DFT results

In the lab, Ir2S3 (Pbcn) shows a formation enthalpy of -234 kJ/mol. According to r2SCAN, Ir2S3 (R-3c) has an E_form of -0.51 eV/atom.
At the rev-vdW-DF2 level, BiTeAt (P-3m1) shows a V/N of 39.5 Å³ per atom.
According to r2SCAN, GaAuLi2 (F-43m, No. 216) has a volumetric mass density of 7.93 g/cm^3, an energy relative to the most stable decomposition products of -27 meV per atom, an E_coh of 2.88 eV/atom and a density of states at the Fermi level of 0.28 per eV per atom.
At the HSE06 level, Ca2TlSbTe4 (P2_1/m, No. 11) shows a computed band gap of 0.94 eV.